First-principles data

Calculations on the (11-20) surface plane of CuPt-ordered GaAlAs2 (8.0 Å thick film) with PBE yield an electron affinity χ of 4.12 eV.